Calculations on Sr3Cu2Fe2As4 (P-3m1) with BEEF-vdW yield a density of states within about 0.4 eV of the Fermi energy of 0.501 states/eV per atom, a degree of spin polarisation around EF of -30.42 % and a maximum spin magnetic moment on a single atom of 2.732 Bohr magnetons.
With LAK, we obtain for Ta at the vanadium position (Ta_V) (next to 3 N) in V8Ga2C3N3 (P-3m1) (12.5% Ta) a density of states within about 0.4 eV of the Fermi energy of 0.518 states/eV per atom.
With HSE06 hybrid DFT, we obtain for vanadium at the Mo position in TiMo2AlC2 MAX phase (6.25% V) (remark: doubtful: the average over energy may be far from the value at the Fermi level itself, and can even change the other way) a density of states within about 0.4 eV of the Fermi energy of 0.352 states/eV per atom.
With TASK, we obtain for a neutral missing W atom (Va_W) in V6WGe (Pm-3) (32-atom cell) a density of states within about 0.4 eV of the Fermi energy of 0.905 states/eV per atom.
With r2SCAN meta-GGA, we obtain for Bi at the Ge position (Bi_Ge) in Nb2Mn3Ge (P63/mmc) (25% Bi) a density of states within about 0.4 eV of the Fermi energy of 0.831 states/eV per atom, a degree of spin polarisation around EF of -5.13 %, a total magnetization of the cell of 20.45 Bohr magnetons and a maximum spin magnetic moment on a single atom of 2.315 Bohr magnetons.
Calculations on a neutral Ga vacancy (4-fold site) in Ca2ZnGa3Al4 (P-4m2) (30-atom cell) with HSE06 hybrid DFT yield a density of states within about 0.4 eV of the Fermi energy of 0.257 states/eV per atom.
Calculations on a neutral native Si interstitial (Si_i) in PtAl4Si (R-3m) (24-atom cell) with DFT (PBEsol) (remark: doubtful) yield a density of states within about 0.4 eV of the Fermi energy of 0.268 states/eV per atom.
With r2SCAN+SOC, we obtain for Nb at the Ti position (Nb_Ti) in NiTi (Pnma) (1 in 16) a density of states within about 0.4 eV of the Fermi energy of 0.891 states/eV per atom.
With DFT (PBEsol), we obtain for Zn at the Al position (Zn_Al) (site 1 of 3) in TaRh4Al5 (P4/mmm) (1 in 20) a density of states within about 0.4 eV of the Fermi energy of 0.293 states/eV per atom.
Calculations on RuIr6Ga (P4/mmm) with r2SCAN meta-GGA yield a density of states within about 0.4 eV of the Fermi energy of 0.652 states/eV per atom.
Calculations on a neutral Ir vacancy (next to 2 Co and 10 Ir) in Ir3Co (Pmmm) (32-atom cell) with DFT (PBEsol) yield a density of states within about 0.4 eV of the Fermi energy of 1.172 states/eV per atom, a degree of spin polarisation around EF of -8.07 %, a total magnetization of the cell of 11.11 Bohr magnetons and a maximum spin magnetic moment on a single atom of 1.445 Bohr magnetons.
Calculations on Bi at the vanadium position (Bi_V) in A15 V3Pt (Pm-3n) (1 in 24) with HISS yield a density of states within about 0.4 eV of the Fermi energy of 0.523 states/eV per atom.
Calculations on Ca substituting for Mg in MgLa4Zn (P4/mmm) (1 in 4) with r2SCAN+D3(BJ)+SOC yield a density of states within about 0.4 eV of the Fermi energy of 1.177 states/eV per atom.
Calculations on a neutral missing In atom (V_In) (next to 1 Hg and 5 Te) in In4HgTe3 (P2/c) (32-atom cell) with DFT (PBEsol) yield a density of states within about 0.4 eV of the Fermi energy of 0.378 states/eV per atom.
Calculations on Ca6Pt2Au (P-31m) with r2SCAN meta-GGA yield a density of states within about 0.4 eV of the Fermi energy of 0.495 states/eV per atom.
With HSE06 hybrid DFT, we obtain for a neutral Pd-on-Mg antisite defect (Pd_Mg) in MgPd2As (Pnma) (32-atom cell) a density of states within about 0.4 eV of the Fermi energy of 0.284 states/eV per atom.
Calculations on a neutral Ni-on-Pt antisite defect (Ni_Pt) in PtNi5Al6 (P4/mmm) (48-atom cell) with HSE06 hybrid DFT yield a density of states within about 0.4 eV of the Fermi energy of 0.288 states/eV per atom.
Calculations on Nb at the Mo position (Nb_Mo) in TaMoAs2 (P-3m1) (1 in 9) with BLYP yield a density of states within about 0.4 eV of the Fermi energy of 0.457 states/eV per atom.
With HISS, we obtain for a neutral missing La atom (V_La) (next to 3 Pt) in La8IrPt5 (I-4) (28-atom cell) a density of states within about 0.4 eV of the Fermi energy of 0.570 states/eV per atom.
Calculations on Ti at the Cu position (Ti_Cu) in Cu3AsS4 (P-43m) (1 in 12) with DFT (PBEsol) (remark: doubtful: the average over energy may be far from the value at the Fermi level itself, and can even change the other way) yield a density of states within about 0.4 eV of the Fermi energy of 0.374 states/eV per atom.
With SG4, we obtain for Zr6NbC7 (R-3m) a density of states within about 0.4 eV of the Fermi energy of 0.219 states/eV per atom.
Calculations on La3GeS2 (P-3m1) with HSE06 hybrid DFT yield a density of states within about 0.4 eV of the Fermi energy of 0.318 states/eV per atom.
Calculations on Si at the In position (Si_In) (4-fold site) in Ba2AuIn3Al4 (P-4m2) (16.7% Si) with HSE06 hybrid DFT (remark: doubtful) yield a density of states within about 0.4 eV of the Fermi energy of 0.278 states/eV per atom.
Calculations on a neutral Sc-on-Ga antisite defect (Sc_Ga) (next to 5 Ga, 5 Ni and 2 Sc) in ScNi5Ga7 (C2) (26-atom cell) with DFT (PBEsol) yield a density of states within about 0.4 eV of the Fermi energy of 0.518 states/eV per atom.